Computed values

LC-ωPBE-D3(BJ)/SMD//B3LYP-D4 gives the aqueous cleavage of the Si-O bond of Si(OH)3-OGe(OH)3 (a cluster model of SiGe's oxide) by HF with H3PO4 (associative route in 1 M pre-associated etchant with 3 extra explicit solvent waters) (remark: this method missed its lab check) a Gibbs energy of the product complex relative to the separated reactants (25 °C) of -3.3 kJ/mol.
DFT-LDA predicts that layered hexagonal (held flat) AlN with In on 8.33% of the cation sites and La on 8.33% of the cation sites (stress-free, one quasi-random Al40In4La4N48 cell) (remark: not checked against measurements) has an energy relative to the wurtzite phase of 271.3 meV per formula unit.
RPBE//r2SCAN+rVV10 gives the etch step (*O)SiCl3 + HCl(g) + H2O(g) → *OH + H2O(g) + SiCl4(g) (HCl breaking the last Si-O back bond, with H2O as the proton's relay; once the site has reacted with 2 HCl) on α-cristobalite SiO2(101) with 4.9 single silanols per nm² (1.63 nm² cell) (remark: not checked against measurements) a reaction energy (from the separated reactants to the separated products) of -0.20 eV, a reaction energy (from the separated reactants to the separated products, at the best site found) of -0.27 eV, a reaction energy (from the separated reactants to the adsorbed products, before desorption) of -0.32 eV and a desorption energy of both gaseous products of 0.12 eV.
HSE predicts that a palladium dopant on an aluminum site in Al7BN8 in Cm, #8 (ordered alloy, Wyckoff position 4b, coordinated by 4 N at an average distance of 1.90 Å) has an emission width at 300 K (electron capture at charge 0) of 0.60 eV.
rev-vdW-DF2 gives the band of the bend of CH bonded to two C and Co (mixed with the C-C stretch of CH bonded to two C and Co; the highest in wavenumber of 6 such; 2 modes per cell) at the reacting site after the step CoCp(CO)2 → Co(C5H5)(CO)* + CO* on uncovered (111) face of rhodium (1.0 nm² surface cell) (remark: not checked against measurements; the product may have lower forms) an infrared intensity (per cell, field normal to the surface) of 0.3 km/mol.
RPBE//r2SCAN+rVV10 gives the reaction Ga(CH3)3(g) → Ga(CH3)2* + CH3* (dissociative adsorption; Ga(CH3)2 goes to the Sb atom and CH3 to the Al atom) at two bonded surface atoms (bare Al and bare Sb) on unpassivated clean AlSb(110) surface (1.61 nm² supercell) (remark: not checked against measurements) a reaction energy (from the separated reactants to the product) of -0.43 eV.
r²SCAN predicts that molybdenum at the coincidence-lattice interface of iridium (111) with the aluminum-terminated (0001) face of α-phase Al2O3 (solute coverage 1 atom per 0.77 nm², 3:1 coincidence cell, 30° rotation, Al2O3 strained -1.1% and -1.1%) (remark: not checked against measurements; an idealized interface, with no sites tried inside the Al2O3; the cell's two interfaces act on each other across the thin layer) has a free-surface segregation energy from a substitutional site in bulk Ir (negative if bound) (solute on the Ir fracture surface) of -0.33 eV.
r²SCAN predicts that a hafnium dopant on a lanthanum site next to a fluorine dopant on an oxygen site in hexagonal La2O3 (charge +2, on the O site with 6 La at 2.73 Å, atom: F with 5 La at 2.64 to 2.76 Å, 6 O at 2.96 to 3.19 Å and 1 Hf at 3.24 Å, part of the defect) has a Bader charge of F (ground state) of -0.86 e.
DD-r2SCAN + one-dimensional multiphonon theory with HSE06 coupling predicts that Cu on Ti's site in rutile TiO2 in P42/mnm (net spin 2 μB at charge -1 and 1 μB at charge -2) (remark: depends on the cell's size; such values missed their lab check badly, and real capture can be far faster) has a direct multiphonon capture cross-section at 300 K (electron capture at charge -1) of 5.1e-23 cm².
r2SCAN+rVV10 on rev-vdW-DF2 geometries gives an ordered monolayer of the alkene C8H8 (Si-H* + R-CH=CH2 → Si-CH2CH2R*, R = phenyl) on Si(110), with one H on each top Si atom (remark: this kind of calculation missed its lab check) a packing density with the lowest energy per molecule (out of 3.19 and 4.79) of 4.79 molecules/nm².
RPBE//rev-vdW-DF2 gives the reaction AlH(Cp)* → Al(Cp)* + H* on Al-terminated NiAl(100) (remark: an adsorbate's ring lies on the surface, and has nearly left its metal) an activation barrier from the adsorbed reactant of 0.62 eV.
GGA-PBEsol gives the solute element Mg at the (110)-oriented free surface of Mo in Im-3m, #229 (stepped (5 4 -1) surface without reconstruction, 11.5 Å terraces, steps parallel to [1-11], one step-edge Mo replaced by Mg every 8.1 Å along the step) (remark: converged only to about 0.04 eV) a change in the work function from the clean surface's of -0.15 eV.
PBEsol on HSE06 geometries predicts that a hafnium dopant on a zirconium site next to a gallium dopant on a zirconium site in m-ZrO2 (charge 0, spin 1/2, about C1 symmetry, nucleus: Zr with 7 O at 2.05 to 2.29 Å, 2.29 Å from the atom with the most spin) (remark: a lower, rearranged state exists; the isotropic part is numerically unsure by about 3 MHz; the isotropic part lacks core polarization) has an isotropic ⁹¹Zr hyperfine coupling a of 7.29 MHz.
r²SCAN gives La substituting for Ta in amorphous Ta75Si25 (site-averaged) (remark: a learned potential made the glass) a Bader charge of La of 0.47 e, a Bader volume of La of 19.7 Å³, a magnetic moment of La of 0 μB and a distance from La to its nearest atom of 2.64 Å.
r²SCAN gives a silicon dopant on a gallium site next to an aluminum dopant on a gallium site in beta-Ga2O3 (charge +1, at a 6-fold site of Ga and a 4-fold site of Ga, Cs symmetry, local vibrational mode: the highest of 4, mainly a stretch of O-Si) (remark: its lab check passed, but had no case like this) a harmonic wavenumber of 892 cm-1, a harmonic wavenumber (³⁰Si in place of ²⁸Si at the defect's Si) of 882 cm-1 and a harmonic wavenumber (¹⁸O in place of ¹⁶O at an O 1.65 Å from the defect's Si) of 874 cm-1.
DD-PBE0 on r2SCAN geometries predicts that amorphous silicon oxycarbide with 9% C and without H, containing one interstitial Rh atom (q = +1, EF = Eg/2 above the VBM, average of the lowest-energy sites of all cells) (remark: not checked against measurements; the glass is a bond-switching model; this method may prefer other sites) has a solution energy (against a free Rh atom) of -1.39 eV.
r2SCAN with a full core hole gives an O atom (neighbours Zn at 1.92 Å (which has 3 O), Zn at 1.96 Å (4 O), Zn at 2.03 Å (4 O), Zn at 2.06 Å (5 O); 2.75 Å from the defect) at an O vacancy (charge +2; the missing O was bonded to 1 In and 3 Zn; nearest metals In at 2.3 Å, Zn at 2.4 Å, Zn at 2.5 Å, Zn at 2.7 Å and Zn at 3.3 Å) in amorphous oxide of In and Zn in the atomic ratio 1:2 (1 eV line broadening, absolute energy scale set by the measured peak of ZnO) (remark: not checked against measurements; a learned potential made the glass) a peak cross-section of the O K-edge absorption (1st of 2 peaks) of 1.11 Mb and a peak cross-section of the O K-edge absorption (2nd of 2 peaks) of 0.58 Mb.
r²SCAN predicts that 30° Shockley partial dislocation with an Ni interstitial in Ge in Fd-3m, #227 (Burgers vector 1/6⟨112⟩, line along ⟨110⟩, glide plane (111), core structure: glide set, with its core atoms paired along the line, one defect per 16.1 Å of line) has a distance from Ni to its nearest atom (at the core, charge 0) of 2.36 Å, a Löwdin charge of Ni (at the core, charge 0) of 0.51 e, a distance of its best site from the core's centre (charge 0) of 1.1 Å and an excess Voronoi volume of its best site in the clean core (charge 0) of 4.1 %.
DD-r2SCAN gives a rhenium dopant on an aluminum site in α-Al2O3 (total magnetic moment 1 μB for q = +3 and 2 μB for q = +2) (remark: such values missed their lab check) a vertical emission energy if radiative (electron capture at charge +3) of 7.05 eV, a vertical photoionization energy (electron release from charge +2) of 9.53 eV, a vertical emission energy if radiative (hole capture at charge +2) of 0.62 eV and a vertical photoionization energy (hole release from charge +3) of 3.10 eV.
r2SCAN+rVV10//rev-vdW-DF2 gives the reaction CH* → C* + H* on Ni-terminated δ-Ni2Si(100) (axes b < a < c) precovered with 13.4 Si per nm² (supercell area of 1.05 nm²) (remark: not checked against measurements; the surface itself rearranges) a reaction energy (each species adsorbed separately) of 0.29 eV.
DD-r2SCAN gives interstitial H in alpha-quartz GeO2 in P3121 (net spin 1 μB at charge 0 and 0 μB at charge -1) (remark: one charge is never the lowest (negative U); one vibration describes it poorly; such barriers missed their lab check, and real ones can be far lower) a classical capture barrier from the configuration-coordinate curves (electron capture at charge 0) of 0.00 eV, a Marcus capture barrier (electron capture at charge 0) of 0.02 eV and a Marcus capture barrier (hole capture at charge -1) of 1.11 eV.
PBE0-D3(BJ) on r2SCAN+rVV10 geometries predicts that the reaction Ga-O + H2O → Ga-OH + H-O of one molecule with one Ga-O bond in non-crystalline InGaZnO4 (typical 1.87 Å reacting bond, attacked Ga 5-fold coordinated by O, leaving O bound to 1 Ga, 2 Zn and 1 In at 103°, 106° and 131° to the bond) (remark: a learned potential made the glass; the attacked bond doesn't fully break) has a theoretical gap of the cell at Γ (at the transition state) of 3.31 eV and a theoretical gap of the cell at Γ (in the product) of 3.32 eV.
r²SCAN predicts that a Zn atom (bonded to 4 O at 2.00 to 2.08 Å) in a-InGaZnO (In:Ga:Zn = 3:1:1) (pristine structure from quench run 7) (remark: such values missed their lab check; a learned potential made the glass) has a quadrupole coupling C_Q of ⁶⁷Zn of 19.5 MHz and a field-gradient asymmetry η of 0.31.
r²SCAN gives TaAl3 in I4/mmm (D022 structure, under a constant hydrostatic tension of 2 GPa, in tension along [100], other stresses relaxed, stress and strain counted from the hydrostatic state) (remark: past the first instability in r2SCAN) a distance between the Ta-Al neighbours that the load stretches most (at 13.8% tensile strain) of 3.072 Å, a distance between the Ta-Al neighbours that the load stretches most (at 15% tensile strain) of 3.095 Å, a distance between the Ta-Al neighbours that the load stretches most (at 15.6% tensile strain) of 3.108 Å, a distance between the Ta-Al neighbours that the load stretches most (at 16.2% tensile strain) of 3.125 Å and a distance between the Ta-Al neighbours that the load stretches most (at 17.5% tensile strain) of 3.200 Å.
HSE06 on r2SCAN geometries gives bulk Si (Fd-3m) containing Ti_Si defects at a site fraction of 1.56% (7.7×10²⁰ cm⁻³) (periodic dopants in charge state q = 0, undoped lattice parameters from r2SCAN, w/o SOC) (remark: not checked against measurements) a shift of the valence band edge on doping (aligned at the host's cores) of -0.102 eV, a spectral weight kept by the valence band edge of 92 %, a share of the valence band edge on Ti of 11 %, a shift of the conduction band edge on doping (aligned at the host's cores) of -0.061 eV, a spectral weight kept by the conduction band edge of 78 % and a share of the conduction band edge on Ti of 28 %.
r²SCAN predicts that an In atom (bonded to 5 O; 3.86 Å from the defect) at interstitial H (charge +1; as a hydroxyl; nearest metals Zn at 2.4 Å, Ga at 2.6 Å, Zn at 2.6 Å, Zn at 2.7 Å and In at 2.8 Å) in a-InGaZnO (In:Ga:Zn = 5:1:6) (remark: such values missed their lab check, which had only other elements; a learned potential made the glass) has a quadrupole coupling C_Q of ¹¹⁵In of -256 MHz and a field-gradient asymmetry η of 0.73.
r2SCAN+rVV10 predicts that the Co_2 cluster on the clean wurtzite ZnO(10-10) surface (remark: this method missed its lab check; reactions weren't searched for, so a lower one may exist) has an energy of a form that breaks surface bonds, relative to the lowest intact form of -0.07 eV.
B3LYP-D4/C-PCM gives the aqueous oxidation of the SiF-Si back bond at a corner site of an H-capped Si10 cluster modelling silicon (111), by HO2⁻ (3 additional explicit water molecules, 1 M etchant, stepwise oxidation) (remark: this method missed its lab check) a Gibbs energy rise at 25 °C (between the two points that set ωB97M-V's barrier) of 43.8 kJ/mol.
harmonic transition-state theory on RPBE//rev-vdW-DF2 predicts that SiHF2* → SiHF* + F* on Si-terminated ZrSi2(021) (c < a < b) has a log10 of the forward rate constant in s⁻¹ (200 °C) of 0.6, a log10 of the forward rate constant in s⁻¹ (300 °C) of 2.6, a log10 of the forward rate constant in s⁻¹ (400 °C) of 4.1 and a log10 of the backward rate constant in s⁻¹ (300 °C, per site at unit coverages) of 2.3.
RPBE ΔSCF on r2SCAN+rVV10 geometries gives a surface Al atom (bonded to 7 Al, and to C of the adsorbate; 0.4 Å above the adsorbate-free surface's top heavy atom; one of 2 alike) beside intact adsorbed C2H4 on uncovered (111) face of aluminum (surface coverage 0.91 nm⁻²) (remark: its lab check passed, but had no case like this) a core-level Al 2p3/2 binding energy (from the Fermi level, calibrated to one measured line) of 72.52 eV and a core-level Al 2p3/2 binding-energy shift (relative to the substrate's own line) of -0.13 eV.
LC-ωPBE predicts that a near-interface Si dangling bond with three O back-bonds at SiO2/Si(001) (3.1 Å into the amorphous SiO2 from interface 1, total charge 0, reaction: Si• + HF → Si-F + H) (remark: one path at one site in one model; the products have a lower arrangement; not checked against measurements) has an energy of the final state relative to the neutral dangling bond alone and HF in the gas of -1.11 eV.
RPBE ΔSCF on r2SCAN+rVV10 geometries gives a surface Ru atom (bonded to O and 9 Ru, and to Ni of the adsorbate; 1.1 Å below the adsorbate-free surface's top heavy atom; one of 3 alike) beside intact adsorbed NiCp2 on (2×2)-O_hcp/Ru(0001) at θ_O = 0.25 (surface coverage 0.99 nm⁻²) (remark: its lab check passed, but had no case like this; partly dissociated, with a bond stretched by over 18%) a core-level Ru 3d5/2 binding energy (from the Fermi level, calibrated to one measured line) of 280.08 eV and a core-level Ru 3d5/2 binding-energy shift (relative to the substrate's own line) of 0.09 eV.